Computed values

Crystal  Symmetry  System  Theory  Average nearest-neighbor distance [Å]  Slab thickness between the outermost nuclei [Å]  Shortest interatomic distance [Å]
SrCd2Sb2  P-3m1  (11-20)-oriented surface, 4.8 Å thick  DFT-PBE  2.956  2.902  2.863